| compound | symmetry | theory | remark | result |
|---|---|---|---|---|
| BiSnIrO6 | P-31c | DFT-r2SCAN | - | absolute local spin moment on Ir including SOC 0.64 μ_B; total m_s (with SOC) 1.62 μB per formula unit |
| Ag3NbF8 | C222 | r²SCAN+SOC | - | hole-band spin splitting 18 meV; spin splitting of the conduction band 6 meV; k-linear conduction-band spin-splitting coefficient 0.06 eV Å |
| SrCa2In2Ge | Cmcm | DFT-r2SCAN | - | average Bader charge of Sr 1.31 e; average Bader charge of Ca 1.37 e; average Bader charge of In -1.17 e; average Bader charge of Ge -1.70 e |
| VMnRuIr | F-43m | DFT-r2SCAN | - | occupation n_5d per Ir atom 8.0; mean energy of the filled iridium 5d states measured from the Fermi level -3.88 eV |
| C9H7NO | P21/c | r²SCAN+rVV10 | - | average volume per atom 10 A^3/atom |
| Ca2Pd5Pt5 | Pmmm | DFT-r2SCAN | - | average Bader charge of Ca 1.50 e; average Bader charge of Pd -0.19 e; average Bader charge of Pt -0.41 e |
| SrUF6 | Fm-3m | r²SCAN+U | - | absolute local spin moment on U including SOC 1.57 μ_B; total m_s (with SOC) 1.90 μB per formula unit |
| Y2NiRhO6 | C2/m | DFT-HSE06 | - | calculated smallest valence-to-conduction band separation at the same k-point 1.60 eV |
| NaAg2PdCl8 | P2/m | DFT-HSE06 | - | maximum magnitude of the atomic-sphere moment μ(Ag) 0.23 μ_B; maximum magnitude of the atomic-sphere moment μ(Pd) 0.15 μ_B |
| CrMn2Fe | P4/mmm | DFT-r2SCAN | metallic, and in good metals electrons carry most of the heat | K/G 1.14; longitudinal sound velocity v_L 5.71 km/s; speed of sound (transverse waves) 3.63 km/s; Debye velocity 3.99 km/s; Debye temperature 513 K; minimum lattice contribution to the thermal conductivity 1.3 W/m-K |
| Mg2InCr3S8 | R-3m | r²SCAN shifted to the HSE06 gap | - | ordinary index n_o at 589 nm (E ⊥ c) 2.80; index of refraction along c at a wavelength of 589 nm 2.72 |
| K2CaCd2S4 | C2/m | r²SCAN+rVV10 | - | formation energy -1.4 eV per atom |
| perovskite-type YRh3B | Pm-3m | DFT-r2SCAN | - | volume-normalized absorption cross section of a small nanosphere in water (400–700 nm) 11 μm²/μm³; volume-normalized absorption cross section of a small nanosphere in water (700–1350 nm) 3.3 μm²/μm³ |
| C13H11N3O | P-1 | DFT-HSE06 | - | calculated smallest valence-to-conduction band separation at the same k-point 3.69 eV; calculated E_gap with SO coupling 3.57 eV |
| LuAl(BO3)2 | R-3 | DFT-r2SCAN | - | m_h (∥ ab) 2.3 m_0; hole effective mass along [001] 20 m_0 |
| ZrCu3Zn | P21/m | DFT-r2SCAN | - | hyperbolic window width 0.00 eV; average interband ε₂ between 800 and 2500 nm 48 |
| lammerite (Cu3(AsO4)2) | P21/c | r²SCAN+U | - | magnetic polarization J 0.080 T |
| Rb2Co3F8 | C2/m | r²SCAN+U | - | average volume per atom 16 A^3/atom |
| NaMgAs | P4/nmm | DFT-r2SCAN | - | slope of E_g versus pressure 117 meV/GPa; calculated hydrostatic deformation potential of the gap (dE_g/dlnV) -4.29 eV; calculated direct-gap volume deformation potential a_V -4.29 eV; bulk modulus of elasticity 36.5 GPa |
| 4H-barium manganite | P63/mmc | r²SCAN+U shifted to the HSE06 gap | - | ordinary index n_o at 589 nm (E ⊥ c) 2.40; index of refraction along c at a wavelength of 589 nm 2.56 |
| PdBe12 | I4/mmm | DFT-r2SCAN | - | occupation n_4d per Pd atom 9.0; mean energy of the filled palladium 4d states measured from the Fermi level -4.65 eV |
| SrZnV(PO4)2 | P-1 | r²SCAN+U | - | effective mass of electrons 0.53 m_0 |
| chromium(II) diphosphate (Cr2P2O7) | C2/m | r²SCAN+U | - | single-crystal elastic constant C44 102 GPa; single-crystal elastic constant C55 66.2 GPa; single-crystal elastic constant C66 33.4 GPa; single-crystal elastic constant C15 24.4 GPa; single-crystal elastic constant C25 45.0 GPa; single-crystal elastic constant C35 63.2 GPa |
| Pb2VBr6 | R-3 | r²SCAN+U+rVV10 | - | m_h (∥ ab) 5.1 m_0 |
| Na2AgCdBr6 | P1 | r²SCAN+rVV10 | - | average Bader volume per Na atom 9.6 Å^3; average Bader volume per Ag atom 18.3 Å^3; average Bader volume per Cd atom 17.4 Å^3; average Bader volume per Br atom 37.4 Å^3 |
| erbium(III) sulfide (Er2S3) | P21/m | DFT-r2SCAN | - | occupation n_5d per Er atom 1.8; occupation n_3p per S atom 4.7; mean energy of the filled sulfur 3p states measured from the valence band edge -2.29 eV |
| Ca2MnPt7P3 | I-4m2 | DFT-r2SCAN | - | single-crystal elastic constant C11 235 GPa; single-crystal elastic constant C12 118 GPa; single-crystal elastic constant C13 130 GPa; single-crystal elastic constant C33 244 GPa; single-crystal elastic constant C44 58.2 GPa; single-crystal elastic constant C66 55.3 GPa |
| hafnium tritelluride (HfTe3) | Cmcm | r²SCAN+rVV10 | - | imaginary part of the dielectric constant due to interband transitions at 3 eV 7.2; imaginary part of the dielectric constant due to interband transitions at 5 eV 9.5 |
| Fe3NiAl4 | P4/mmm | DFT-r2SCAN | - | unscreened Drude plasma frequency ħω_p 3.18 eV; minimum principal-axis bare plasma energy ħω_p,min 2.97 eV; lowest plasmon energy ħω_pl 18.19 eV; −Re(ε)/Im(ε) at a wavelength of 633 nm 0.10; α_s (opaque sample) 43 %; visible light transmittance of a 10 nm film 27 % |
| CdIr2F12 | C2/c | DFT-r2SCAN | - | average Bader charge of Cd 1.58 e; average Bader charge of Ir 2.52 e; average Bader charge of F -0.55 e |
| SrCaHf2O6 | Imm2 | DFT-r2SCAN | - | effective mass of electrons 0.69 m_0 |
| BaAg2CuF6 | P21/c | DFT-r2SCAN | - | total magnetic moment per atom 0.1 μ_B/atom |